Np2BaS4 (space group Cmcm) | r2SCAN+rVV10 | d_NN(Np–S) 2.72 angstrom | d_NN(Ba–S) 3.07 angstrom
In3RuBa (space group Pm-3m) | r2SCAN | plasma frequency ω_p 2.54 eV | Fermi velocity v_F (rms) 3.42 ×10⁵ m/s | electrical resistivity times electron MFP 29.3 ×10⁻¹⁶ Ω m² | degree of spin polarization of the current 16 %
WSr3N4 (space group Pmn21) | r2SCAN | density of states effective mass for electrons 1.4 m₀ | conduction-band effective DOS at 300 K 4e+19 per cm³ | energy separation to the next conduction band 0.32 eV | hole effective mass m_h* 2.5 m₀ | hole DOS effective mass 2.5 m₀ | hole effective density of states (Nv) at 300 K 9.9e+19 per cm³
MoMnNaF6 (space group P-31c) | r2SCAN+U | calculated direct band gap 4.04 eV
Si2O3(OH)2 (space group C2) | r2SCAN+rVV10 | electron effective mass m* along a direction tilted 3° from the reciprocal axis a* 0.53 m₀ | m_e*[010] 0.54 m₀ | conduction-band effective mass at 3° from the c axis 0.55 m₀
HfLiON (space group P4/mmm) | r2SCAN | SOC-corrected cohesive energy 6.16 eV atom⁻¹
Heusler MnNi2Ge (space group Fm-3m) | r2SCAN | number of 3d electrons per nickel atom in filled states 8.9 | occupied Ni 3d band center relative to the Fermi level -2.29 eV | number of 3d electrons per manganese atom in filled states 5.6 | occupied Mn 3d band center relative to the Fermi level -3.09 eV | number of 4s electrons per germanium atom in filled states 1.5 | occupied Ge 4s band center relative to the Fermi level -10.16 eV
RuBaAsF (space group P4/nmm) | r2SCAN | plasma frequency ω_p 2.21 eV | Fermi velocity v_F (rms) 4.79 ×10⁵ m/s | electrical resistivity times electron MFP 48.3 ×10⁻¹⁶ Ω m² | smallest principal plasma frequency 0.16 eV | largest principal plasma frequency 2.71 eV | ρλ product along the best axis 32.3 ×10⁻¹⁶ Ω m²